Q: What does HSE06+D3 give for CuBeAuGeTe4 (I-4)?
A: The magnetization M is 0.00 μB per atom.

Q: What does r²SCAN give for trigonal titanium tantalum sulfide Ti2TaS6 (P-31m)?
A: The logarithmic average phonon frequency ω_log is 14.4 meV, the clean-limit London penetration depth (r2SCAN) is 87 nm, the r2SCAN superconducting coherence length in the clean limit is 479 nm and the r2SCAN product λ⟨ω²⟩ of EPC constant and mean square phonon frequency is 236 meV².

Task: estimate the r²SCAN result for hexagonal zirconium aluminum carbide Zr8Al4C11 (P6_3/mmc).
Answer: formation energy per atom -0.69 eV/atom

Q: What does r²SCAN+rVV10 give for tetragonal lithium barium sulfide Li2BaS2 (I4/mmm)?
A: The crystal density is 3.57 g/cc, the formation energy with respect to competing phases is 14 meV atom⁻¹ and the cohesive energy (E_coh) is 4.20 eV/atom.

Task: estimate the HSEsol result for InAlTe2 (P63mc).
Answer: formation energy per atom -0.43 eV/atom

Task: estimate the r²SCAN result for antiperovskite Nd3InN (Pm-3m).
Answer: lowest principal value of ρe-ph at 300 K from the r2SCAN functional 31.85 μΩ·cm

Task: estimate the r²SCAN result for hexagonal Nb2BSe (P6_3/mmc).
Answer: magnetization M 0.00 μB per atom

Q: What does GGA-PBEsol give for cubic lithium copper silicide LiCu2Si (Fm-3m)?
A: The bulk modulus B0 is 120 GPa.